Computed values

Calculations on an O vacancy with added H near the interface of orthorhombic Hf0.5Zr0.5O2(100) on amorphous SiO2 (1.8 Å into the orthorhombic Hf0.5Zr0.5O2 from interface 2) with HISS (remark: one site in one model; shallow levels aren't counted; the passivant doesn't stay bonded at the defect; its depth differs with its charge) yield a thermodynamically stable charge state at E_F = E_VBM of orthorhombic Hf₀.₅Zr₀.₅O₂ of 3 e and a most stable charge state for E_F at the conduction band minimum of orthorhombic Hf₀.₅Zr₀.₅O₂ of -1 e.